Simulation summary

Formula, System, Method, Remark, Average interatomic distance in the bonds that stretch [Å]
α-cristobalite SiO2(101) slab bearing 4.9 single silanols (≡Si-OH) per square nanometer of surface, "band of the Hf-O stretch of OH bonded to Hf (mixed with the antisymmetric Hf-O stretch of O bonded to two Hf; one mode per cell) at the reacting site after the step Hf-O-H* + HfCl4 → Hf-O-HfCl3* + HCl (earlier: HfCl4 binds at O-H and loses Cl as HCl, then H2O replaces the grafted group's Cl with OH, releasing HCl (three times)), 1.6 nm² surface cell", PBEsol, the product may have lower forms, 1.961